Calculated properties

- interstitial H near the interface of SiO2 on relaxed Si0.25Ge0.75(001), 8.6 Å into the Si0.25Ge0.75 from interface 1, bonded to 1 Ge + 1 Si at charge +1, bonded to 1 Si at charge -1: TASK (remark: one site in one model; a metastable level in HSE06; the same calculation in HSE06 missed its lab check) ε(+1/0) − E<sub>VBM</sub>, Si<sub>0.25</sub>Ge<sub>0.75</sub> 0.46 eV, ε(0/-1) − E<sub>VBM</sub>, Si<sub>0.25</sub>Ge<sub>0.75</sub> 0.06 eV
- methyl-terminated OSG (SiCOH) with Me/Si = 1.0 (Si<sub>22</sub>C<sub>22</sub>O<sub>33</sub>H<sub>66</sub> cell), reaction Si-CH3 + CH3OH → Si-OCH3 + CH4 of one molecule with one Si-CH3 bond, at one 1.86 Å bond picked as typical, with the attacked Si bonded to 2 O and 2 C, and the leaving C to 3 H and 1 Si at angles of 110°, 111° and 112° to the bond, before the molecule comes: r2SCAN+rVV10 (remark: the glass is a bond-switching model) Bader charge on the attacked Si atom 3.04 e, Bader charge of the leaving carbon -0.75 e
- AlSb (F-43m), Au on Al's site at the Sb core of the 30° Shockley partial, Burgers vector 1/6⟨112⟩, line along ⟨110⟩, glide plane (111), core structure: glide set, with its core atoms paired along the line, one defect per 17.5 Å of line: DFT-r2SCAN (remark: this method missed its lab check in Si; includes the potential of a charged line, which depends on the cell) binding energy to the dislocation (positive = attractive) for a mid-gap Fermi level, charge state -1 at the core and -2 in the bulk 0.79 eV, E<sub>b</sub> to the dislocation (q = -1, E<sub>b</sub> > 0 attractive) 0.90 eV, E<sub>b</sub> to the dislocation (q = -2, E<sub>b</sub> > 0 attractive) 0.70 eV
- C-type yttrium oxide, pair made of fluorine incorporated on the oxygen sublattice and an oxygen-site vacancy (FO–VO), charge 0, spin 1/2, about C1 symmetry, nucleus: Y with 5 O at 2.21 to 2.36 Å, 3.88 Å from the atom with the most spin: r2SCAN on HSE06 geometries (remark: hardly checked against measurements for such a metal; the orbital term is left out, and may be large; the isotropic part lacks core polarization) A<sub>iso</sub>(⁸⁹Y) 20.1 MHz, ⁸⁹Y dipolar hyperfine coupling constant T (A∥ = A<sub>iso</sub> + 2T) -3.13 MHz
- antiparallel bilayer of GaSe-type AlSe on PtSe2 with its upper layer shifted 7/12 of the cell's long diagonal from AbC CbbC stacking, sites lettered from the bottom, anions in capitals, strained to a common lattice, AbC AccA is at 1/3: r2SCAN+rVV10 (remark: not checked against measurements) energy relative to AbC AccA stacking 6.63 meV per unit cell, interlayer distance between facing atomic planes 3.300 angstrom, electrostatic potential of the top vacuum region relative to the bottom one 162.1 mV
- reaction Ti(N(CH3)2)4* + H* → Ti(N(CH3)2)3* + HN(CH3)2* on Si-terminated C54-TiSi2(111) precovered with 13.2 H per nm², 1.82 nm² cell: harmonic transition-state theory on r2SCAN+rVV10//rev-vdW-DF2 (remark: the same calculation in rev-vdW-DF2 missed its lab check on clean surfaces' barriers; the surface itself rearranges; the layer rearranges into a lower form than its reference; the layer has a lower arrangement that the search missed; the search may have missed a lower arrangement of the layer; may include a further rebuilding of the surface; may be too fast, as any rise to the separated fragments isn't counted) log10 of the site-normalized forward rate constant in s⁻¹ at unit coverages, 200 °C -7.0, log10 of the site-normalized forward rate constant in s⁻¹ at unit coverages, 300 °C -3.6, log10 of the site-normalized forward rate constant in s⁻¹ at unit coverages, 400 °C -1.1
- near-interface Si dangling bond with three C back-bonds at SiO<sub>2</sub>/4H-SiC(11-20), 0.8 Å into the 4H-SiC from interface 2, total charge -1, reaction: Si-H → H in one of that atom's back bonds: HISS (remark: one path at one site in one model; the same calculation in HSE06 missed its lab check) energy of the transition state relative to the neutral passivated site alone and an electron at the conduction edge of 4H-SiC 3.85 eV, energy of the final state relative to the neutral passivated site alone and an electron at the conduction edge of 4H-SiC 3.59 eV
- amorphous In-Ga-Zn oxide (In:Ga:Zn = 3:1:1), metal with a share of the trapped electrons at interstitial H (charge -1; with two electrons trapped on metals): HSE06 ΔSCF on r2SCAN geometries (remark: not checked against measurements; a learned potential made the glass; most sites may ionize in a larger cell; most sites include a lasting rearrangement of the glass; most sites are probably less stable than at charge +1) site-to-site variation (1σ) in the Ga 2p core-level shift across the 9 sites where the atom in question is Ga 0.23 eV
- reaction Ir(EtCp)* → Ir* + (EtCp)* on Ir(100): harmonic transition-state theory on r2SCAN+rVV10//rev-vdW-DF2 (remark: the same calculation in rev-vdW-DF2 missed its lab check on barriers; DFT didn't follow the whole path) log10(k<sub>1</sub>/s⁻¹), forward step, T = 200 °C -4.1, log10(k<sub>1</sub>/s⁻¹), forward step, T = 300 °C -1.2, log10(k<sub>1</sub>/s⁻¹), forward step, T = 400 °C 1.0, common logarithm of the rate constant of the back reaction in s⁻¹ per site, at 300 °C and unit coverages -1.2
- adsorbate-free Si(001)-(2x1), band of the Ge-H stretch of GeH bonded to three Si (one mode per cell) at the reacting site after the step SnH4(g) → SnH3* + H* (at neighbouring atoms of two dimers in one row (bare Ge and bare Ge)), 2.4 nm² cell: DFT-PBEsol (remark: not checked against measurements; the product may have lower forms) infrared intensity per cell for polarization perpendicular to the surface 15 km/mol
- Zn2SnO4 (P4122), P on Sn's site: DFT-r2SCAN closest phosphorus–oxygen distance, charge state +1 1.71 angstrom, displacement of P from the lattice site in charge state +1 0.05 angstrom
- otherwise bare Si(001)-2×1 with a single-atomic-layer Ge termination, reaction SiH2Cl* → SiH2* + Cl* (decomposition of an adsorbed fragment; the group's Cl moves to a surface Ge atom that is three or more bonds from its site, and its Si atom bonds to a surface Ge atom that is two bonds from its site) at the two atoms of one dimer (Ge-SiH2Cl and Ge-Cl), 2.36 nm² cell: transition-state theory on HSE06-D3(BJ)//r2SCAN+rVV10 (remark: r2SCAN+rVV10 missed its lab check on barriers; the reference surface relaxed to a lower form) common logarithm of the reaction rate constant over the barrier (s⁻¹) at T = 400 °C 6.1, common logarithm of the reaction rate constant over the barrier (s⁻¹) at T = 600 °C 7.4, common logarithm of the reaction rate constant over the barrier (s⁻¹) at T = 800 °C 8.2, common logarithm of the reaction rate constant over the barrier (s⁻¹) at T = 1000 °C 8.8
- amorphous Ga<sub>2</sub>O<sub>3</sub>, Ga atom (bonded to 4 O; to 5 O without the defect; 2.08 Å from the defect) at an O vacancy (charge +2; the missing O was bonded to 4 Ga; nearest metals Ga at 2.1 Å, Ga at 2.1 Å, Ga at 2.3 Å, Ga at 2.4 Å and Ga at 3.1 Å): HSE06 on r2SCAN geometries (remark: such values missed their lab check; a learned potential made the glass) ⁷¹Ga QCC (C_Q) -19.3 MHz
- the gas-phase reaction CoCp(CO)2 + SiH(OSiH3)3 → CoH(CO)2 + Si(OSiH3)3(cyclo[CHCHCHCHCH]), second reactant: a molecular model of a hydride; surface modeled: silica: ωB97M-V//ωB97X-D3(BJ) (remark: not checked against measurements; spin-contaminated) H(TS) − H(separated reactants) at 298 K on the singlet (S = 0) surface 190.2 kJ/mol
- HfH(NH2)CpCl adsorbed on Hf/N-terminated HfN(100): rev-vdW-DF2 net Bader charge of the adsorbate -0.76 e, work function change upon adsorption at one adsorbate per 1.03 nm² 0.09 eV, largest harmonic frequency of the adsorbed species 3442 cm⁻¹
- amorphous In-Ga-Zn oxide (In:Ga:Zn = 2:3:1), O atom (bonded to 1 In, 1 Ga and 1 Zn; 3.77 Å from the defect) at an O vacancy (charge +2; the missing O was bonded to 2 In, 1 Ga and 1 Zn; nearest metals In at 2.3 Å, Zn at 2.3 Å, In at 2.9 Å, Ga at 2.9 Å and Ga at 3.4 Å): HSE06 on r2SCAN geometries (remark: such values missed their lab check; a learned potential made the glass; the sign means little, as η is near 1) ¹⁷O quadrupolar coupling constant C_Q 3.73 MHz